Cs2LiInCl6:Mo³⁺ at 3 GPa
functional: embedded-cluster CASCI(3,5) on r2SCAN orbitals
E(²E): 1.239 eV
ΔE_Stokes of ⁴T_2: 0.552 eV
emission energy: 1.239 eV

crystal of GaAs grown at anion share 0.5 and a temperature of 600 °C, with beryllium doping of 10^18.5 per cm³
functional: VASP (PBEsol)
log₁₀(p/cm⁻³): 18.50
acceptor level measured from the valence-band edge: 0.0202 eV
log₁₀ of the solute saturation concentration in cm⁻³: 20.48
supersaturation of the dopant: -0.733 eV

monoclinic HfSeS(101) surface (P2/m)
functional: r2SCAN+rVV10
surface energy: 0.29 J m-2

trigonal CaGaGeH(0001) surface (P3m1)
functional: r2SCAN+rVV10
surface energy: 0.80 J m-2